DFT results

Compound & Functional & Remark & Result \\
\hline
lone Au adatom on Au(111) strained biaxially by +3% & transition-state theory on PBEsol with r2SCAN+rVV10's prefactor & not checked against measurements & rate per path of hopping in the easiest direction (25 °C) 1.8e+09 s⁻¹; rate per path of hopping in the easiest direction (100 °C) 7e+09 s⁻¹; rate per path of hopping in the easiest direction (250 °C) 3.4e+10 s⁻¹; rate per path of hopping in the easiest direction (400 °C) 8.1e+10 s⁻¹ \\
B monomer on Ni(111) & transition-state theory on RPBE & the same calculation in r2SCAN+rVV10 missed its lab check on barriers & rate per path of hopping in the easiest direction (25 °C) 5.5e+09 s⁻¹; rate per path of hopping in the easiest direction (100 °C) 2.5e+10 s⁻¹; rate per path of hopping in the easiest direction (250 °C) 1.4e+11 s⁻¹; rate per path of hopping in the easiest direction (400 °C) 3.6e+11 s⁻¹ \\
isolated Pt adatom on Ti(0001) under 1.5% biaxial compressive strain & transition-state theory on r2SCAN+rVV10 with PBEsol's prefactor & not checked against measurements & rate per path of hopping in the easiest direction (25 °C) 1.4e+09 s⁻¹; rate per path of hopping in the easiest direction (100 °C) 6.1e+09 s⁻¹; rate per path of hopping in the easiest direction (250 °C) 3.2e+10 s⁻¹; rate per path of hopping in the easiest direction (400 °C) 8.2e+10 s⁻¹ \\
a single Cr adatom on TiN(111), with a full layer of O in the places of the next N & transition-state theory on r2SCAN+rVV10 & this method missed its lab check on barriers; an idealized termination; only a scale, as the barrier is under 3 kT & rate per path of hopping in the easiest direction (400 °C) 1.1e+11 s⁻¹ \\
Mg monomer on Pt(111) & transition-state theory on PBEsol with r2SCAN+rVV10's prefactor & the same calculation in r2SCAN+rVV10 missed its lab check on barriers; only a scale, as the barrier is under 3 kT & rate per path of hopping in the easiest direction (250 °C) 1.8e+11 s⁻¹; rate per path of hopping in the easiest direction (400 °C) 3.5e+11 s⁻¹ \\
one Mo adatom on strained Al(111) (ε$_{xx}$ = ε$_{yy}$ = +3%) & transition-state theory on RPBE with r2SCAN+rVV10's prefactor & not checked against measurements; functionals disagree on its spin & rate per path of hopping in the easiest direction (25 °C) 24 s⁻¹; rate per path of hopping in the easiest direction (100 °C) 5100 s⁻¹; rate per path of hopping in the easiest direction (250 °C) 2.3e+06 s⁻¹; rate per path of hopping in the easiest direction (400 °C) 7e+07 s⁻¹ \\
isolated W adatom on Cu(110) under 1.5% biaxial compressive strain & transition-state theory on RPBE with r2SCAN+rVV10's prefactor & not checked against measurements; the adatom is metastable, as it's lower once it enters or rearranges the surface; the adatom is partly embedded, or the surface buckles under it; the prefactor is assumed, and may be tenfold off & rate per path of hopping in the easiest direction (25 °C) 1.7e+08 s⁻¹; rate per path of hopping in the easiest direction (100 °C) 1.4e+09 s⁻¹; rate per path of hopping in the easiest direction (250 °C) 1.5e+10 s⁻¹; rate per path of hopping in the easiest direction (400 °C) 5.8e+10 s⁻¹ \\
individual Ti atom on an uncovered MgO(100) substrate & transition-state theory on PBEsol with r2SCAN+rVV10's prefactor & the same calculation in r2SCAN+rVV10 missed its lab check on barriers & rate per path of hopping in the easiest direction (25 °C) 0.62 s⁻¹; rate per path of hopping in the easiest direction (100 °C) 160 s⁻¹; rate per path of hopping in the easiest direction (250 °C) 90000 s⁻¹; rate per path of hopping in the easiest direction (400 °C) 3e+06 s⁻¹ \\